Simulation summary

* H-covered Ge(100)-(2×1) at 1 ML (one H per dimer atom), reaction Ge-H* + SiH(NMe2)3 → Ge-NMe2* + SiH2(NMe2)2 (ligand's swap with surface hydrogen), 1.28 nm² surface cell: HSE06-D3(BJ)//r2SCAN+rVV10 (remark: not checked against measurements) adsorption energy before reaction (negative if bound) -0.72 eV, reaction energy (from the separated reactants to the separated products) 0.56 eV, reaction energy (from the separated reactants to the separated products, at the best site found) 0.48 eV, reaction energy (from the separated reactants to the adsorbed products, before desorption) -0.07 eV, desorption energy of the gaseous product 0.63 eV
* β-Si3N4(0001) with 6.0 F and 6.0 NH per nm², etch step (*N)SiF3 + H(g) → *N• + SiHF3(g) (H• breaking the last Si-N back bond, from the Si side; once the site has reacted with 2 HF), 1.50 nm² cell: r2SCAN+rVV10 (remark: not checked against measurements) adsorption energy before reaction (negative if bound) -0.08 eV, reaction energy (from the separated reactants to the separated products) 0.76 eV, reaction energy (from the separated reactants to the adsorbed products, before desorption) 0.34 eV, desorption energy of the gaseous product 0.43 eV
* hydroxylated m-HfO2(-111) surface with 2.3 nm⁻² terminal and 2.3 nm⁻² bridging OH, reaction O-Mg(C5H5)* + H2O → O-Mg(OH)* + CpH (co-reactant's ligand exchange; following O-H* + MgCp2 → O-Mg(C5H5)* + CpH; the grafted Mg is bonded to two O and one OH of the surface), 1.31 nm² supercell: RPBE//r2SCAN+rVV10 (remark: not checked against measurements) adsorption energy before reaction (negative if bound) -0.72 eV, reaction energy (from the separated reactants to the separated products) -0.43 eV, reaction energy (from the separated reactants to the separated products, at the best site found) -0.69 eV, reaction energy (from the separated reactants to the adsorbed products, before desorption) -0.52 eV, desorption energy of the gaseous product 0.09 eV
* a-SiO2 (1.4 free OH nm⁻²), etch step (*O)SiF3 + HF(g) → *OH + SiF4(g) (HF breaking the last Si-O back bond, with a neighbouring group of the surface as the proton's relay; once the site has reacted with 2 HF), Si site, reactant r(Si-F) = 1.56, 1.57, 1.58 Å and r(Si-O) = 1.59 Å, rupture of the 1.59 Å bond, A_cell = 1.45 nm²: r2SCAN+rVV10 (remark: not checked against measurements; one patch of a glass that a learned potential made; one site of one small amorphous model; the surface is metastable, as it has a lower form) adsorption energy before reaction (negative if bound) -0.48 eV, reaction energy (from the separated reactants to the separated products) 0.05 eV, reaction energy (from the separated reactants to the adsorbed products, before desorption) -0.53 eV, desorption energy of the gaseous product 0.58 eV
* bare Si(111)-(2×2) with adatoms and rest atoms, etch step CH3F(g) → CH3 (on 1 Si) + F (on 1 Si) (CH3F breaking its C-F bond), 1.54 nm² surface cell: HSE06-D3(BJ)//r2SCAN+rVV10 (remark: not checked against measurements) adsorption energy before reaction (negative if bound) -0.26 eV, reaction energy (from the separated reactants to the product) -3.91 eV
* 5-fold site of α-AlF3(01-12), ligand transfer F* + Si(CH3)3(NMe2) → NMe2* + SiF(CH3)3, which hands NMe2 to a top Al atom (originally bonded to 5 F), 1.92 nm² surface cell: r2SCAN+rVV10 (remark: not checked against measurements) adsorption energy before reaction (negative if bound) -1.56 eV, reaction energy (from the separated reactants to the adsorbed products, before desorption) -0.65 eV, reaction energy (from the separated reactants to the separated products, in the surface's lowest form found) 0.11 eV
* Si0.5Ge0.5(100)-(2×1):F (one F per dimer atom), etch step (*Ge)(*Si)(*SiF)GeF + HF(g) → (*Si)(*SiF)GeF2 + *GeH (HF breaking the Ge-Ge back bond), Ge site, starting neighbours F 1.75 Å, Si 2.40 Å, Si 2.47 Å, Ge 2.43 Å, the 2.43 Å bond breaks, 1.22 nm² surface cell: RPBE//r2SCAN+rVV10 (remark: not checked against measurements; one random arrangement of the alloy) adsorption energy before reaction (negative if bound) -0.13 eV, reaction energy (from the separated reactants to the product) 0.70 eV
* (10-10) surface of AlN with one NH2 group on each outermost aluminum atom and one hydrogen atom on each outermost nitrogen atom, reaction N-AlCl2* + NH2 → N-AlCl(NH2)* + Cl (ligand's substitution by a radical; following N-H* + AlCl3 → N-AlCl2* + HCl; the grafted Al is bonded to one N and two NH2 of the surface), 0.93 nm² supercell: RPBE//r2SCAN+rVV10 (remark: not checked against measurements) adsorption energy before reaction (negative if bound) -0.04 eV, reaction energy (from the separated reactants to the separated products) 0.75 eV, reaction energy (from the separated reactants to the adsorbed products, before desorption) -0.26 eV, desorption energy of the gaseous product 1.01 eV